[GGA-PBEsol] C4SO7 in R3, no. 146: calculated direct band gap = 2.542 eV
[r²SCAN+D4] Bi8SeS5Te6 in Pm: calculated direct band gap = 0.523 eV
[HSE12s] Rb3TaSe3Te in Cmc21: calculated direct band gap = 2.655 eV
[HSEsol] ordered GeTe0.5S1.5 in C2, no. 5, +1% uniaxial strain along [010]: calculated direct band gap = 2.704 eV, median optical transition energy = 5.966 eV
[r²SCAN] cubic double perovskite Ba2ZnUO6: calculated direct band gap = 1.953 eV
[PBE0] LiCd2GaS4 in I-42m, no. 121: calculated direct band gap = 3.727 eV
[HSE] ordered Cs0.25Rb0.25Li0.5Br in Imm2, no. 44, +2.4% shear strain between [100] and [010]: calculated direct band gap = 5.315 eV
[HSE] LaAg3Sb2 in P-3m1, no. 164: calculated direct band gap = 0.760 eV
[HSE06+D3] C6H8N8O8 in C2/m, no. 12, at 3 GPa: calculated direct band gap = 1.959 eV, hole effective mass (harmonic mean over directions) = 1.052 m₀
[N12-SX] Ga2SSeTe in Pm: calculated direct band gap = 1.157 eV
[HISS] C6H4ClNO2 in P-1, no. 2, at 3 GPa: calculated direct band gap = 4.817 eV, hole effective mass (harmonic mean over directions) = 5.056 m₀
[GW (G0W0 from HSE06)] C4H9PO4Se in Pc, no. 7, at 2 GPa: calculated direct band gap = 6.881 eV
[SCAN] RaP2O6 in P-31m, on the lattice of RaAs2O6: calculated direct band gap = 4.157 eV
[HSE] ordered PbHgS1.5Te0.5 in R3m, no. 160: calculated direct band gap = 1.154 eV
[PBEsol+U] Ag2ZrWO6 in R3, no. 146: calculated direct band gap = 2.105 eV
[SCAN0] ordered Cd0.75Mg0.25S0.25Se0.75 in P3m1, no. 156: calculated direct band gap = 2.825 eV
[HSE] Mg2PtO4 in Cmmm, no. 65: calculated direct band gap = 3.772 eV, hole effective mass (harmonic mean over directions) = 1.565 m₀
[DD-r²SCANH] NaAgSe in Cmme, no. 67: calculated direct band gap = 3.974 eV
[r²SCAN] Mg3P2O8 in Cmce, no. 64, on the lattice of Mg3V2O8: calculated direct band gap = 5.181 eV
[r²SCAN] γ-Bi2Sn2O7, +1% biaxial strain in the (110) plane: calculated direct band gap = 3.414 eV
[DFT-LDA] C4H5ClN2O4 in P21/c, no. 14: calculated direct band gap = 2.764 eV
[DFT-LDA] HfSnPtS6 in P3m1, no. 156: calculated direct band gap = 1.344 eV
[optB88-vdW] NaZnAs in P63/mmc, no. 194: calculated direct band gap = 0.426 eV
[mBJ] Ba3P2O2Te6 in P-3m1, no. 164: calculated direct band gap = 0.458 eV